| Crystal | Symmetry | System | Method | Remark | Result |
|---|---|---|---|---|---|
| MgNi$_{2}$F$_{6}$ (magnesium nickel fluoride) | P-31m | (2-1-12) face | r²SCAN+U+rVV10 | - | surface energy per unit area 0.94 J m-2 |
| Hg$_{2}$GeI$_{6}$ | P-3m1 | - | r²SCAN+D4 | - | calculated smallest valence-to-conduction band separation at the same k-point 1.60 eV |
| orthorhombic ZnSiN$_{2}$ | - | - | r²SCANh | - | calculated band gap 4.72 eV |
| Mg$_{4}$Ir$_{6}$PtAs$_{6}$ (magnesium iridium platinum arsenide) | Im-3m | - | r2SCAN | - | formation energy per atom -0.49 eV per atom |
| Ta$_{3}$Re intermetallic | Fm-3m | - | r2SCAN | - | magnetic moment per atom 0.00 μ_B/atom |
| Zr$_{6}$B$_{4}$AsN$_{3}$ | P6$_{3}$/mmc | no spin | r2SCAN | - | ρ$_{calc}$ 6.82 g cm⁻³; cohesive energy (E$_{coh}$) 6.84 eV per atom; DOS(E$_{F}$) 0.316 per eV per atom |
| Ni$_{15}$O$_{16}$ (nickel oxide) | I4/mmm | - | r²SCAN+U | - | shear modulus G 97 GPa; Young's modulus 251 GPa |
| Zr$_{4}$W$_{3}$Mo$_{3}$Si$_{2}$ (zirconium tungsten molybdenum silicide) | P-6m2 | (10-11) face | r2SCAN | - | surface energy per unit area 2.58 J m-2 |
| V$_{4}$C$_{3}$N | R-3m | - | r2SCAN | - | ρ$_{calc}$ 5.98 g cm⁻³; E$_{compound}$ − E$_{competing}$ phases 122 meV/atom; cohesive energy (E$_{coh}$) 6.46 eV per atom; DOS(E$_{F}$) 0.50 per eV per atom |
| PrAlO3 | Pm-3m | - | r2SCAN | 4f moments left out | magnetic moment per atom 0.00 μ_B/atom |
| FeCo$_{2}$B (iron cobalt boride) | Pnma | - | r2SCAN | - | ρ$_{calc}$ 8.06 g cm⁻³; E$_{compound}$ − E$_{competing}$ phases 74 meV/atom; cohesive energy (E$_{coh}$) 5.24 eV per atom; DOS(E$_{F}$) 0.59 per eV per atom |
| Ca$_{8}$Cr$_{7}$VO$_{32}$ (calcium chromium vanadium oxide) | I222 | (120) face | BEEF-vdW, on RPBE's structures | relaxed again to a volume 9% larger than its try's | BEEF-vdW hydrogen adsorption energy E$_{ads}$ -2.58 eV |
| LiZn$_{2}$InSeS$_{3}$ | Pmn2$_{1}$ | - | G0W0 from r²SCAN | - | calculated QP gap at the G0W0 level 3.43 eV |
| Na$_{3}$PtO$_{4}$ (sodium platinum oxide) | P2/c | - | r2SCAN | the crystal is unstable | O$_{2}$ release energy 1.17 eV per molecule |
| Dy4Be3Al3As9 | P-3m1 | - | DD-RSH-CAM | 4f levels left out | calculated minimum direct energy gap less the fundamental gap with the dielectric-dependent range-separated hybrid DD-RSH-CAM 0.02 eV |
| Ba4Sr4Bi3SbTe2 | C2 | neutral Te vacancy, Te-rich | r²SCAN+rVV10 | - | ΔE$_{f}$ 4.57 eV |